DFT results

| Compound | Space group | Case | Theory | Average DOS within approximately ±0.2 eV of the Fermi level [states/eV per atom] |
|---|---|---|---|---|
| YAg2Al | Fm-3m | (110) surface, 11.9 Å film | LDA (VWN) | 0.524 |
| VPd3Cu2(110) surface | No. 123 | 11.6 Å film | LDA | 0.832 |